orthorhombic ordered Hf0.5Zr0.5O2 (Cmmm) by DFT (PBEsol) → lowest ω_opt(Γ) (< 0 if imaginary) 109.8 cm^-1, average κ_L at 300 K 18.76 W/m·K, average lattice thermal conductivity of the isotopically pure crystal at 300 K 18.93 W/m·K